DFT results

## MoCrN2 [P3m1], biaxially strained by -1.5% in the (0001) plane, cell otherwise fixed
PBEsol results
density of electronic states g(E) within roughly 0.2 eV on either side of the Fermi level: 0.514 states/eV per atom
energy difference ΔE with respect to the unstrained lattice: 11.42 meV per atom
average in-plane normal stress (+ tensile, − compressive): -13.88 GPa

## SnCdO2 [P4mm], keeping the MgSnO2 lattice
PBE+D3 results
computed direct gap Eg,dir: 0.954 eV